DFT results

crystal, symmetry, system, functional, remark, result
triclinic Mo3VS3Te5, "P1, no. 1", "neutral S self-interstitial, 24-atom supercell", DFT (LDA), "doubtful: the cells may differ in a second way, such as a distortion that only some of them made, so their differences needn't come from the stated change", electronic DOS in a window of about ±0.4 eV centered on the Fermi energy 0.347 states/eV per atom
In4GaP4As, Imm2, "(100) surface, 6.2 Å film", DFT-HSE06, -, "computed direct gap Eg,dir 1.460 eV"
orthorhombic chromium cobalt phosphide (CrCoP), "Pnma, no. 62", -, DFT-r2SCAN, -, computed Eg 0.00 eV
Hf3Zr2SSe9, Cm, -, optB88-vdW, -, hole effective mass (harmonic mean over directions) 0.268 m₀
Ni5AsTe2, I4/mmm, -, PBEsol+DMFT, -, largest screened d-shell local moment in the paramagnetic phase 0.093 Bohr magnetons; largest instantaneous d-electron local moment 0.992 Bohr magnetons; quasiparticle mass renormalisation 1.384
cubic Nb-Ni-Cu-Al compound NbNiCuAl(110) slab, "F-43m, no. 216", slab thickness = 10.6 Å, MGGAC, -, electronic DOS in a window of about ±0.2 eV centered on the Fermi energy 0.418 states/eV per atom
monoclinic potassium calcium tin sulfide (K2CaSn2S4), "C2/m, no. 12", "(100) face, slab thickness = 19.5 Å", DFT-PBEsol, -, E_vac − E_VBM 4.11 eV
IrIn5, I4/mcm, -, PET-OMat-S (machine-learned potential), -, bulk elastic modulus 65 GPa
tetragonal strontium lanthanum ruthenium silicide (SrLaRu2Si2), "P4mm, no. 99", "neutral Ru on the La site, 24-atom supercell", DFT-r2SCAN, -, average nearest-neighbor outward relaxation at the defect site -0.038 Å; maximum displacement of a host atom from its unrelaxed position 0.283 Å
Rh3Bi2S2, R-3m, "Al substituting for Rh, 1 in 12", vdW-DF3-opt2, -, electronic DOS in a window of about ±0.4 eV centered on the Fermi energy 0.459 states/eV per atom
orthorhombic Pb6SeTe5, "Pmmm, no. 47", "neutral vacancy on the Pb sublattice (site 2 of 4), 24-atom cell, μi = μi(pure element)", BEEF-vdW, doubtful: it includes the strain energy of another functional's geometry, E_f 1.92 eV
In5Se8, I-4m2, "neutral In-on-Se antisite (3-fold site), 26-atom cell", DFT-PBEsol, -, electronic DOS in a window of about ±0.4 eV centered on the Fermi energy 0.174 states/eV per atom
orthorhombic Ca2SiS4, "Ama2, no. 40", -, DFT-HSE06, -, computed maximum bandgap in the neighbourhood of the Fermi energy 4.247 eV; computed occupied-unoccupied gap 4.247 eV
rhombohedral lanthanum copper silicide (La2CuSi), "R3m, no. 160", -, DFT-HSE06, -, electronic DOS in a window of about ±0.2 eV centered on the Fermi energy 0.611 states/eV per atom; ⟨vF⟩ 4.034 10⁵ m/s
orthorhombic Sr-Au-Ag compound Sr5Au2Ag, "Fmmm, no. 69", "In-for-Au substitution (site 2 of 2), 1 of 8 replaced", optB88-vdW, -, electronic DOS in a window of about ±0.4 eV centered on the Fermi energy 0.690 states/eV per atom
IrCo5Ni, I4mm, "In substituting for Ir, 1 in 5", DFT-PBEsol, -, energy of substitution 0.23 eV
TiMoS2Se2, Pm, -, r²SCAN+rVV10, -, cell parameter a 5.738 Å; b-axis lattice constant 3.316 Å; cell length c 12.65 Å
monoclinic copper hafnium zirconium selenide (Cu4HfZrSe6), "Pm, no. 6", -, r²SCAN+D3(BJ), -, computed Eg 0.51 eV
monoclinic Ba-Sn-Al-In compound Ba6Sn3Al2In, "Cm, no. 8", -, PET-OMat-S (machine-learned potential), -, volume 44.7 Å³/atom
cubic Cr-Fe-Ir compound CrFe4Ir, "F-43m, no. 216", "neutral vacancy on the Ir sublattice, 24-atom supercell", PBEsol+DMFT, -, largest screened d-shell local moment in the paramagnetic phase 1.360 Bohr magnetons; largest instantaneous d-electron local moment 2.602 Bohr magnetons
triclinic Pb7S5Se2, "P-1, no. 2", -, r²SCAN+rVV10, -, computed maximum bandgap in the neighbourhood of the Fermi energy 0.574 eV; computed occupied-unoccupied gap 0.574 eV
Sr3NbAl2O9, P-3m1, "neutral Sr vacancy (site 2 of 2), 45-atom cell, from the pure elements", DFT (LDA), doubtful: it includes the strain energy of another functional's geometry, E_f 9.86 eV
tetragonal MgHg4STe4(100) slab, "I-4m2, no. 119", slab thickness = 9.1 Å, DFT-PBEsol, -, E_vac − E_VBM 5.14 eV
La6As2P3Se, P-1, "Sn substituting for As, 1 in 6", DFT (LDA), doubtful: it includes the strain energy of another functional's geometry, energy of substitution 2.26 eV
Fr2Pd3Te4, Fmmm, "(110) surface, 6.0 Å film", DFT-PBEsol, -, surface energy per unit area 0.51 J/m2
tetragonal In3P2As, "I-4m2, no. 119", -, GFN1-xTB (tight binding), -, volume 27.0 Å³/atom
tetragonal zirconium titanium nitride (ZrTi3N4), "I4/mmm, no. 139", "(100) face, slab thickness = 8.6 Å", DFT (LDA), doubtful: it includes the strain energy of another functional's geometry, surface energy per unit area 1.73 J/m2
Mg2La3Cd, Amm2, -, PET-OMat-S (machine-learned potential), -, arithmetic mean of the Voigt and Reuss shear moduli 13.54 GPa; modulus of elasticity (Hill average) 35.48 GPa; maximum zone-centre vibrational frequency of the computational cell 201.9 cm⁻¹; Hill-averaged Poisson ratio 0.310; longitudinal sound velocity vl (polycrystalline) 3.019 km s⁻¹; polycrystalline shear wave velocity 1.583 km s⁻¹
tetragonal sodium mercury gallium oxide (NaHg2GaO4), "I-42m, no. 121", -, DFT-HSE06, -, enthalpy of formation -1.04 eV/atom
FeCo2PtNi4, P4/mmm, "Pd substituting for Pt, 1 in 4", DFT-r2SCAN, -, electronic DOS in a window of about ±0.4 eV centered on the Fermi energy 0.740 states/eV per atom; near-EF spin polarization -64.06 %; total spin magnetic moment of the cell 41.28 Bohr magnetons; largest local spin magnetic moment μ_spin 3.144 Bohr magnetons
hexagonal TaMo2CN2(11-20) slab, "P-6m2, no. 187", slab thickness = 5.8 Å, r²SCAN+SOC, -, electronic DOS in a window of about ±0.2 eV centered on the Fermi energy 0.546 states/eV per atom
rhombohedral strontium phosphide (Sr2P), "R-3m, no. 166", "(10-11) face, slab thickness = 11.2 Å", optB88-vdW, doubtful: it includes the strain energy of another functional's geometry, surface energy per unit area 0.54 J/m2